First-principles data

Compound & Symmetry & Method & Mass density [g/cm3] & Energy above the lowest-energy combination of other phases [meV atom⁻¹] & Cohesive energy per atom [eV atom⁻¹] \\
\hline
O₄TiTl₄ & P4₂/n, no. 86 & r2SCAN meta-GGA & 7.69 & 54 & 4.26 \\